Simulation summary

the reactant complex of the gas-phase abstraction W((CH3)3CN)2(N(CH3)2)2 + CH3 → W((CH3)3CN)2(CH3NCH2)(N(CH3)2) + CH4 (doublet) was studied in ωB97X-D3(BJ), where its carbon–hydrogen distance for the bond that the reaction cleaves equals 1.11 angstrom, its C-H Mayer bond order (bond broken by the reaction) equals 0.96, its distance between the C and H atoms that become bonded in the reaction equals 3.12 angstrom and its MBO of the C–H bond that forms in the reaction equals 0.00. Within ωB97X-D3(BJ), the gas-phase abstraction Ru(acac)3 + CH3 → Ru(CH3C(O)CHC(CH2)O)(acac)2 + CH4 (acac: acetylacetonate) is found to have a length of the reacting C–H bond in the first reactant of 1.10 angstrom, a MBO(C–H) for the reacting bond in the first reactant of 0.96, a q(Ru) (Hirshfeld, reactant 1) of 0.57 e and a Hirshfeld charge of the reaction-site C atom in the first reactant of -0.11 e. the gas-phase abstraction MoO2(acac)2 + CH3 → MoO2(CH3C(O)CHC(CH2)O)(acac) + CH4 (acac: acetylacetonate) was studied in ωB97X-D3(BJ), where its length of the reacting C–H bond in the first reactant equals 1.10 angstrom, its MBO(C–H) for the reacting bond in the first reactant equals 0.95, its q(Mo) (Hirshfeld, reactant 1) equals 0.93 e and its Hirshfeld charge of the reaction-site C atom in the first reactant equals -0.11 e.